amorphous Ga-Zn oxide (Ga:Zn = 1:2), O atom (neighbours Ga at 1.82 Å (which has 4 O), Ga at 1.89 Å (4 O), Zn at 2.00 Å (4 O)), defect-free, quenched sample 5, 1 eV broadening, energy scale calibrated to ZnO's measured peak by r²SCAN with half a core hole (remark: not checked against measurements; a learned potential made the glass) → absolute height of the 1st of 3 peaks in the oxygen K-edge absorption spectrum 1.31 Mb, O K-edge XAS intensity at the top of peak 2 of 3 (as a cross section) 0.84 Mb, O K-edge XAS peak height (absolute cross section, 3rd of 3 peaks) 0.50 Mb
reaction Mo((CH3)3CN)2(N(CH3)2)2* → Mo(CH3C(CH2)(CH3)N)((CH3)3CN)(N(CH3)2)2* + H* on Si-terminated tetragonal MoSi2(112) precovered with 2.4 N(CH3)2 per nm², supercell area of 1.65 nm² by RPBE//rev-vdW-DF2 (remark: the layer rearranges into a higher form than its reference, and a lower one may exist; the reactant is unbound in this method, so this means little) → intrinsic activation energy of the surface step, from the adsorbed reactant 2.14 eV